{"formula": "Si(100)-(2×1) passivated with one Cl per dimer atom (two per dimer)", "case": "etch step (*Si)2(*SiCl)Si• + F2(g) → (*Si)2(*SiCl)SiF + F(g) (the dangling bond taking F from F2), simulation cell with a 1.18 nm² cross-section parallel to the surface", "xc": "HSE06-D3(BJ)//r2SCAN+rVV10 with a ωB97M-V cluster correction", "remark": "not checked against measurements; other bonds change too", "reaction energy at infinite separation of both reactants and products [eV]": -4.27}
{"formula": "the aqueous cleavage of the Si-Sn bond of Si(OH)3-SnH3 (a cluster model of SiGeSn) by HF2⁻", "case": "3 further explicit waters, etchant at 1 mol/L, associative path", "xc": "r2SCAN-D4/SMD//B3LYP-D4", "remark": "this method missed its lab check", "free energy of the pre-reaction complex with respect to the isolated reactants at 25 °C [kJ mol⁻¹]": -0.1, "Gibbs energy of activation Δ‡G for TS1 measured from the isolated reactants (formation of the Si-F bond, 25 °C) [kJ mol⁻¹]": 36.4, "Gibbs free energy of the first intermediate (adduct) relative to the separated reactants at 25 °C [kJ mol⁻¹]": 14.5, "free energy of intermediate 2, with the bond cleaved and a new group on the centre, relative to the isolated reactants at 25 °C [kJ mol⁻¹]": -42.8, "Gibbs free energy change at 25 °C from the isolated reactants to the third transition state (transfer of hydrogen) [kJ mol⁻¹]": -31.6, "G(product complex) − G(separated reactants) at 25 °C [kJ mol⁻¹]": -98.3}
{"formula": "amorphous In-Ga-Zn oxide (In:Ga:Zn = 3:2:1)", "case": "O atom (bonded to 1 In, 1 Ga and 1 Zn; to 2 In, 1 Ga and 1 Zn without the defect; 2.04 Å from the defect) at an O vacancy (charge +2; the missing O was bonded to 3 In and 1 Ga; nearest metals Ga at 2.1 Å, In at 2.3 Å, In at 2.4 Å, In at 2.8 Å and Zn at 2.9 Å)", "xc": "LAK on r2SCAN geometries", "remark": "such values missed their lab check; a learned potential made the glass; includes a lasting rearrangement of the glass", "C_Q(¹⁷O) [MHz]": 4.60}
{"formula": "gaseous SnH2(SiH3)", "case": "name: dihydrido(silyl)tin", "xc": "ωB97X-D3(BJ)", "Sn–H distance (center to ligand) [Å]": 1.711, "distance between the tin and silicon atoms [Å]": 2.535, "H–Sn–H angle [°]": 108, "θ_H-Sn-Si [°]": 112}
{"formula": "bare CoSi2(111) slab whose topmost trilayer is Si–Co–Si", "case": "C atom (bonded to O and S, and to Co of the surface) of intact adsorbed COS, 0.91 nm⁻² coverage", "xc": "r2SCAN ΔSCF on r2SCAN+rVV10 geometries", "remark": "not checked against measurements; at best metastable, as a reacted form is lower", "C 1s BE shift (adsorbate-free surface WF added, ref. C bound to O and S in COS gas) [eV]": -4.57, "initial-state part of the C 1s shift (relative to C bonded to O and S in gaseous COS, after adding the adsorbate-free surface's work function) [eV]": 0.09, "final-state (screening) part of the C 1s shift (relative to C bonded to O and S in gaseous COS, after adding the adsorbate-free surface's work function) [eV]": -4.66}
{"formula": "ferroelectric LiTaO3", "sg": "R3c", "case": "Cu on Li's site", "xc": "G₀W₀@r2SCAN + r2SCAN relaxation energies", "remark": "less sure for a partly filled d or f shell; the carriers may be the host's own; a charge may not be stable; the host's gap is unsure; a doubtful quasiparticle; not converged with the cell's size; not checked against measurements", "(+3/+4) thermodynamic transition level above the valence band edge [eV]": 0.41}
{"formula": "Cu native-oxide surrogate, Cu2O(100) with 5.6 bridging OH per square nanometer", "case": "reaction Ru(tmm)(CO)3 → Ru(tmm)(CO)2* + CO (Ru(tmm)(CO)3 = tricarbonyl(trimethylenemethane)ruthenium) at a full inhibitor layer of butanethiol (bound by BuSH + OH* → C4H9S* + H2O; 5.6 per nm²), less one molecule per cell,, cell footprint 1.43 nm²", "xc": "HSE06-D3(BJ)//r2SCAN+rVV10", "remark": "not checked against measurements; from a constrained structure, not a true saddle", "apparent activation energy relative to the separated reactants [eV]": 3.64, "activation energy E_a referenced to the adsorbed state [eV]": 4.17, "inhibitor-induced shift in transition-state energy (inhibited minus uninhibited surface, each at its best site) [eV]": 2.61}
{"formula": "otherwise clean silicon (001) surface with 2×1 periodicity and a single carbon atom immediately below the reaction site", "case": "reaction SiH3* → SiH2* + H* (decomposition of an adsorbed fragment; the group's H moves to a surface Si atom that is three or more bonds from its site, and its Si atom bonds to a surface Si atom that is two bonds from its site) at the two atoms of one dimer (Si-SiH3 and Si-H), cell cross-section 2.36 nm² parallel to the surface", "xc": "HSE06-D3(BJ)//r2SCAN+rVV10", "remark": "not checked against measurements", "reaction energy for forming the product at the most favourable site found [eV]": -1.45}
{"formula": "reaction AlCpI* → AlI* + (Cp)* on Al/Ni-terminated NiAl(110)", "xc": "harmonic transition-state theory on rev-vdW-DF2", "remark": "this method missed its lab check on barriers; the saddle has no imaginary mode on a rigid slab", "200 °C forward rate constant, log10(k/s⁻¹)": 5.2, "300 °C forward rate constant, log10(k/s⁻¹)": 6.3, "400 °C forward rate constant, log10(k/s⁻¹)": 7.1, "log10 of the reverse reaction rate per site in s⁻¹ at unit coverages and 300 °C": 8.7}
{"formula": "C_Se substitutional impurity in free-standing monolayer SnSe with a puckered honeycomb lattice", "xc": "HSE06 hybrid DFT", "remark": "a charge is only barely stable", "favored charge state with the Fermi energy at the gap centre [e]": 0.00, "most positive stable charge state [e]": 2, "lower end of the range of stable charges [e]": -2}
{"formula": "Ta2N", "sg": "P-31m", "case": "solute Ni atoms, chemical potentials bounded by the elemental phases or spontaneous vacancy formation, competing compounds not considered", "xc": "PBEsol on r2SCAN geometries", "remark": "not checked against measurements", "equilibrium E_a for interstitial diffusion from the ground-state site, Ta-rich [eV]": 2.97, "equilibrium E_a for interstitial diffusion from the ground-state site, N-rich [eV]": 4.56}
{"formula": "an O vacancy with added 2 H near the interface of amorphous Al2O3 on amorphous In3GaZn2O8", "case": "5.2 Å into the amorphous Al2O3 from interface 1", "xc": "HSE06 hybrid DFT", "remark": "one site in one model; the passivant doesn't stay bonded at the defect", "net spin magnetic moment in charge state +4 [μB]": 0.00}
{"formula": "interstitial H in amorphous In-Zn oxide (In:Zn = 2:1)", "case": "168-atom sample no. 6", "xc": "r2SCAN meta-GGA", "remark": "a learned potential made the glass; not checked against measurements; the RPA puts such levels lower in energy; the trap may ionise in a larger cell", "E_C − ε(+1/-1) with each charge state at its lowest-energy site [eV]": -1.05}
{"formula": "bixbyite In2O3", "sg": "Ia-3", "case": "interstitial N, charge +2, C1 symmetry", "xc": "PBEsol at r2SCAN's lattice", "⟨d(N–O)⟩ over 2 O neighbors of the defect N [Å]": 1.344}
{"formula": "single-atom N adsorbate on the Mo(110) facet", "xc": "rev-vdW-DF2", "net charge of the adsorbed species by Bader analysis [e]": -1.21, "ΔΦ upon adsorption (1 adsorbate per 1.12 nm²) [eV]": 0.07, "highest unscaled harmonic adsorbate frequency ω_max [1/cm]": 553}
{"formula": "InGaZnO4 in the amorphous phase", "case": "O atom (bonded to 1 Ga and 3 Zn at 1.84 to 2.05 Å), quenched structure 8, no defects", "xc": "HSE06 on r2SCAN geometries", "remark": "such values missed their lab check; a learned potential made the glass", "C_Q(¹⁷O) [MHz]": -2.53}